[r²SCAN+U] Sr2MnSi2O7 in P-421m, (110) surface, ending in Sr over 2 O, from the bulk band edges: E_vac − E_CBM = 0.82 eV
[DFT-HSE06] AuK₂Sb in Cmcm, No. 63, (100) facet, terminated by K over AuSb, from the bulk band edges: E_vac − E_CBM = 0.73 eV
[DFT-r2SCAN] CuKS₄Tb₂ in Cmcm, No. 63, (100) facet, terminated by CuKS4Tb2 over CuKS4Tb2, from the bulk band edges (remark: 4f levels left out): E_vac − E_CBM = 3.33 eV
[r²SCAN+U] Mn₄NiO₈ in C2/m, No. 12, (100) facet, terminated by 2 O over Mn, from the bulk band edges: E_vac − E_CBM = 5.05 eV
[DFT-HSE06] suredaite (PbS₃Sn), (001) facet, terminated by S over Pb, from the bulk band edges: E_vac − E_CBM = 4.21 eV
[DFT-HSE06] Cu₂SSe₃SnZn in P1, No. 1, (11̄0) facet, terminated by CuSe over ZnSe, from the bulk band edges: E_vac − E_CBM = 5.25 eV
[DFT-r2SCAN] AsO₆SbZn in P3̄1c, No. 163, (0001) facet, terminated by a half-occupied layer of Zn over 3 O, from the bulk band edges: E_vac − E_CBM = 5.39 eV
[DFT-HSE06] Mg₃O₈Ta₂ in C2/c, No. 15, (001) facet, terminated by Mg over O, from the bulk band edges: E_vac − E_CBM = 2.27 eV
[DFT-r2SCAN] alpha-Mg₂O₇V₂ in P2₁/c, No. 14, (101̄) facet, terminated by O over O, O and MgV, from the bulk band edges: E_vac − E_CBM = 4.69 eV
[r²SCAN+rVV10] wurtzite MgSe, (112̄0) facet, terminated by MgSe over MgSe, from the bulk band edges: E_vac − E_CBM = 3.23 eV
[r²SCAN+U] Cd₂Mn₃O₈ in C2/m, No. 12, (001) facet, terminated by Cd over 2 O, from the bulk band edges: E_vac − E_CBM = 4.13 eV
[DFT-HSE06] Cu₃O₁₆P₄Sr₃ in C2/c, No. 15, (100) facet, terminated by O over Sr, from the bulk band edges: E_vac − E_CBM = 2.90 eV